At the r²SCAN level, the (001) surface of K2NiF4-type Ca2SiO4 [I4/mmm] shows a surface energy γ of 0.90 J/m^2. At the r²SCAN level, a (001)-oriented surface of orthorhombic HfIrCu [Imma, orthorhombic] shows a surface energy γ of 2.15 J/m^2.